First-principles data

* rocksalt magnesia, substitutional N impurity at the O site, charge +1, spin 1, about D3d symmetry, nucleus: Mg with 5 O at 2.01 to 2.10 Å and 1 N at 2.22 Å, 2.22 Å from the atom with the most spin, mean of 6 alike: DD-PBE0 on HSE06 geometries ²⁵Mg nuclear quadrupole coupling constant 2.62 MHz, atomic spin population (Voronoi partitioning) 0.010 electrons